Computed values

| Compound | Space group | System | Theory | Result |
|---|---|---|---|---|
| La2TiO5 | No. 63 | - | HSE06 hybrid DFT | computed direct band gap 4.677 eV; direction-averaged hole mass mh (harmonic mean) 1.952 m₀ |
| Zn4STe3 | Amm2 | - | PET-OMat-S (machine-learned potential) | softest optical mode frequency at q = 0 (negative if unstable) 31.40 1/cm |
| BaAuZn2Si | No. 107 | - | r2SCAN meta-GGA | mean atomic volume 21.4 A^3/atom |
| CdAs2 | No. 98 | at 1.5 GPa | GLLB-SC | computed direct band gap 1.256 eV |